Crystal & Case & Method & Δφ upon adsorption [eV] \\
\hline
AlMe2(OiPr) adsorbed on bare Al(111) & coverage 0.91 per nm², intact & r2SCAN+rVV10 & -0.43 \\